First-principles data

* tetragonal KLiTl2Cl8 (space group I-4): r2SCAN+rVV10 effective mass of electrons in the (001) plane 0.54 m0, electron effective mass along the c axis 0.74 m0
* orthorhombic Mn2(BO3)F (space group Pnma): r2SCAN+U effective electron mass in the b direction 0.40 m0, electron effective mass along the c axis 0.50 m0, me* along a 0.53 m0
* orthorhombic BaGa2O3S (space group Imm2): DFT-r2SCAN electron effective mass along the c axis 0.36 m0, effective electron mass in the b direction 0.36 m0, me* along a 0.40 m0
* tetragonal Fr5CuO2Te (space group P4/mmm): r2SCAN+rVV10 effective mass of electrons in the (001) plane 0.50 m0, electron effective mass along the c axis 0.36 m0